HCl adsorbed on the (100) face of CoSi terminated by both cobalt and silicon and already bearing 16.2 silicon adatoms per square nanometer, 1.17 nm² cell; RPBE//rev-vdW-DF2 (remark: the same calculation in rev-vdW-DF2 missed its lab check on clean surfaces; the surface itself rearranges; the layer rearranges into a lower form than its reference; the layer is metastable); adsorption energy ΔE_ads (exothermic negative) -0.44 eV
SF6(ads) on clean Mo(110), coverage 0.89 per nm², intact; r2SCAN+rVV10 (remark: this method missed its lab check; at best metastable, as a reacted form is lower in r2SCAN+rVV10); adsorbate binding energy E_b (more negative = stronger binding) -0.28 eV
H2O adsorbed on fluorinated bixbyite Y2O3(111), with 3.1 bridging F per nm², coverage 0.52 per nm², intact; RPBE-D3//r2SCAN+rVV10 (remark: not checked against measurements); adsorbate binding energy E_b (more negative = stronger binding) -0.94 eV
F2 on amorphous Al2O3 (7.2 F per nm²), coverage 0.90 per nm², intact; rev-vdW-DF2//r2SCAN+rVV10 (remark: not checked against measurements; one small patch, and a learned potential made the glass; the surface is metastable, as it has a lower form; at best metastable, as a reacted form is lower in r2SCAN+rVV10); adsorbate binding energy E_b (more negative = stronger binding) -0.32 eV